Calculated properties

Q: What does r2SCAN+rVV10 give for a surface Co atom (bonded to 9 Co, and to N of the adsorbate; 0.2 Å above the adsorbate-free surface's top heavy atom) beside the adsorbed product of the step aniline → NHPh* + H* (aniline dissociates at a bond to H) on bare Co(0001) surface (1.19 nm⁻² coverage) (remark: the product may have lower forms)?
A: The shortest Co-Co bond distance is 2.43 angstrom, the largest bond length d(Co–Co) is 2.52 angstrom and the bond length between surface Co and adsorbate N is 2.01 angstrom.